Simulation summary

When an unsupported 8-cation-layer (101) slab cleaved from ferroelectric o-ZrO2 (Pca21) (polar direction c, N-for-O substitution on the positive side and F-for-O on the negative side, each at 1 per 37 Å²) is calculated with one-shot HSE06 on r2SCAN+rVV10 orbitals and geometries (remark: not checked against measurements; the k-mesh can miss a band edge), the ionisation energy (polarization's positive face) is 6.62 eV, the ionisation energy (polarization's negative face) is 7.54 eV, the electron affinity (polarization's positive face) is 1.89 eV, the electron affinity (polarization's negative face) is 2.82 eV and the theoretical band gap (counting any surface states) is 4.7 eV.
When a free-standing (100) film of 6 cation layers cut from monoclinic (P21/c) Hf0.5Zr0.5O2 (Hf and Zr in alternate planes, with 3 H2O taken up on each face per 27 Å² cell) is calculated with HSE06 on r2SCAN+rVV10 geometries (remark: this method missed its lab check; some molecules are loosely bound and turn easily; sensitive to the arrangement of H; the k-mesh can miss a band edge), the ionisation energy (from the bulk band edge, mean of both faces) is 7.30 eV.
When a slab model of the tetragonal HfO2 (100) surface (P42/nmc, free-standing, 8 cation layers) (planes indexed using lattice constants 3.6, 3.6, 5.2 Å, after adsorption of 4 H2O on each face of the 37 Å² cell) is calculated with r2SCAN+rVV10 (remark: not checked against measurements; it may have no barrier to the lower form; some molecules are loosely bound and turn easily; sensitive to the arrangement of H; only metastable; the k-mesh can miss a band edge), the ionisation energy (face with the higher vacuum level) is 7.26 eV, the ionisation energy (face with the lower vacuum level) is 6.68 eV, the electron affinity (face with the higher vacuum level) is 2.35 eV, the electron affinity (face with the lower vacuum level) is 1.77 eV and the theoretical band gap (counting any surface states) is 4.9 eV.